{"compound": "tantalum(III) chloride (TaCl3)", "space_group": "C2/m", "method": "optB88-vdW", "spin moment of Ta [μB]": 0.00}
{"compound": "C15 TaV2", "space_group": "Fd-3m", "method": "revPBE", "spin moment of Ta [μB]": 0.00, "spin moment of V [μB]": 0.00}